Computed values

Formula  Space group  Method  Average Bader charge of Zn [e]  Average Bader charge of In [e]  Average Bader charge of Ga [e]
monoclinic Ga3In2Zn2  C2/m  DFT-r2SCAN  -0.12  0.25  -0.09